Simulation summary

Within PBE, ordered Sc₀.₂₅Ga₀.₅Al₀.₂₅N (Pm, #6) is found to have a minimum distance from Al to its nearest neighbors of 1.889 Å and a maximum first-shell bond length around aluminum of 1.950 Å. Within PBE, Al₃Y₂BN₆ (Cm, #8) is found to have a minimum distance from Al to its nearest neighbors of 1.853 Å and a maximum first-shell bond length around aluminum of 2.016 Å. Within PBE+D3(BJ), AlB7N6P2 (Pm) is found to have a minimum distance from Al to its nearest neighbors of 2.565 Å and a maximum first-shell bond length around aluminum of 2.729 Å. Within PBEsol, ordered In₀.₂₅Ga₀.₂₅Al₀.₅Sb (Pm, #6) is found to have a minimum distance from Al to its nearest neighbors of 2.656 Å and a maximum first-shell bond length around aluminum of 2.703 Å. Within PBEsol, ordered Ga₀.₂₅Al₀.₇₅N (Cm, #8) is found to have a minimum distance from Al to its nearest neighbors of 1.885 Å and a maximum first-shell bond length around aluminum of 1.911 Å. Within PBEsol, YSc4AlN6 (Pm) is found to have a minimum distance from Al to its nearest neighbors of 2.101 Å and a maximum first-shell bond length around aluminum of 2.163 Å. Mo12Pt2AgAl (P2/m) was studied in PBE, where its minimum distance from Al to its nearest neighbors equals 2.759 Å and its maximum first-shell bond length around aluminum equals 2.791 Å. Within r²SCAN, Al₇Cu (C2/m, #12) is found to have a minimum distance from Al to its nearest neighbors of 2.728 Å and a maximum first-shell bond length around aluminum of 2.835 Å. Within r²SCAN, ordered CsAl₀.₅Ga₀.₅S₂ (C2, #5) is found to have a minimum distance from Al to its nearest neighbors of 2.257 Å and a maximum first-shell bond length around aluminum of 2.259 Å. Hf4AuCuAl6 (C2/m) was studied in PBEsol, where its minimum distance from Al to its nearest neighbors equals 2.509 Å and its maximum first-shell bond length around aluminum equals 3.087 Å. Within PBEsol, ordered CuIn₀.₅Al₀.₅O₂ (P2/m, #10) is found to have a minimum distance from Al to its nearest neighbors of 1.900 Å and a maximum first-shell bond length around aluminum of 1.980 Å. Within r²SCAN, InGa3Al2N6 (Pm) is found to have a minimum distance from Al to its nearest neighbors of 1.884 Å and a maximum first-shell bond length around aluminum of 1.935 Å. Within PBE, AlGa₅N₃Sb₃ (Pm, #6) is found to have a minimum distance from Al to its nearest neighbors of 1.845 Å and a maximum first-shell bond length around aluminum of 1.975 Å. Within PBEsol, CuAl (P2₁/m, #11) is found to have a minimum distance from Al to its nearest neighbors of 2.497 Å and a maximum first-shell bond length around aluminum of 2.947 Å. ordered In₀.₅Ga₀.₂₅Al₀.₂₅N (Cm, #8) was studied in PBE, where its minimum distance from Al to its nearest neighbors equals 1.887 Å and its maximum first-shell bond length around aluminum equals 1.986 Å. ordered In₀.₆Al₀.₄P₀.₆As₀.₄ (Cm, #8) was studied in PBEsol, where its minimum distance from Al to its nearest neighbors equals 2.364 Å and its maximum first-shell bond length around aluminum equals 2.454 Å.